DFT results

PET-OMAD-S (machine-learned potential) run on orthorhombic BaMg₆AgAu₃ in Amm2 finished: vt (polycrystal) = 1.803 km s⁻¹, elastic Debye temperature θD = 216.2 K
DFT-PBEsol run on orthorhombic La₃Pt₃InGa₂ in Amm2 finished: vt (polycrystal) = 1.794 km s⁻¹, elastic Debye temperature θD = 215.1 K
MACE-MPA-0 (machine-learned potential) run on Cu4CdSn3Bi4 in P-43m finished: vt (polycrystal) = 1.044 km s⁻¹, elastic Debye temperature θD = 121.1 K
DFT-PBEsol run on Mg2Co3Ga in P63/mmc finished: vt (polycrystal) = 3.203 km s⁻¹, elastic Debye temperature θD = 447.6 K
SevenNet-l3i5 (machine-learned potential) run on triclinic Ta₂VIr₃Rh₃Co₃ in P-1 finished: vt (polycrystal) = 2.480 km s⁻¹, elastic Debye temperature θD = 345.0 K
DFT-r2SCAN run on cubic ordered TaPtAl₀.₂₅In₀.₇₅ in P-43m finished: vt (polycrystal) = 2.413 km s⁻¹, elastic Debye temperature θD = 297.9 K
Stillinger-Weber (force field) run on monoclinic ordered ZnSe₀.₂₅Te₀.₅S₀.₂₅ in Cm finished: vt (polycrystal) = 2.517 km s⁻¹, elastic Debye temperature θD = 287.5 K
PET-OMAD-S+D3(BJ) (machine-learned potential) run on triclinic SrMg₅TeSe₅ in P1 finished: vt (polycrystal) = 2.827 km s⁻¹, elastic Debye temperature θD = 334.6 K
PET-MAD-S 1.6 (machine-learned potential) run on TaNbPd12Zn2 in I4/mmm finished: vt (polycrystal) = 2.520 km s⁻¹, elastic Debye temperature θD = 340.2 K
DFT-PBEsol run on rhombohedral ZrTiV₃Ir in R3m finished: vt (polycrystal) = 2.917 km s⁻¹, elastic Debye temperature θD = 392.1 K
MACE-MPA-0 (machine-learned potential) run on orthorhombic Ti₃Ag₃Au in Cmcm finished: vt (polycrystal) = 1.946 km s⁻¹, elastic Debye temperature θD = 252.4 K
PET-MAD-S 1.6 (machine-learned potential) run on orthorhombic Ca₃Ag₆SnSi₅ in Fmm2 finished: vt (polycrystal) = 2.463 km s⁻¹, elastic Debye temperature θD = 302.0 K
SevenNet-0 (machine-learned potential) run on triclinic ordered Ba₂Zn₀.₂₅Hg₀.₇₅As₀.₅P₁.₅ in P1 (remark: doubtful: it relaxed to a cell whose proportions differ from the given one's by over 8%) finished: vt (polycrystal) = 1.626 km s⁻¹, elastic Debye temperature θD = 169.6 K
DFT-r2SCAN run on orthorhombic Zr₄CN₂O in Cmmm finished: vt (polycrystal) = 4.415 km s⁻¹, elastic Debye temperature θD = 631.2 K
DFT-PBEsol run on trigonal Ru₂CoNi₃ in P3m1 finished: vt (polycrystal) = 3.219 km s⁻¹, elastic Debye temperature θD = 473.2 K
rigid-ion Morse (force field) run on cubic ordered Ni₂Sn₀.₅Si₀.₅O₄ in F-43m finished: vt (polycrystal) = 3.244 km s⁻¹, elastic Debye temperature θD = 494.2 K